Simulation summary

Calculations on ordered MoS<sub>1.5</sub>Se<sub>0.5</sub> (P3m1) (+3% biaxial strain in the (0001) plane, other dimensions held) with LDA (remark: doubtful: the gap is so narrow that the bands may be inverted) yield a hole mass (harmonic mean over directions) of 0.653 m_e.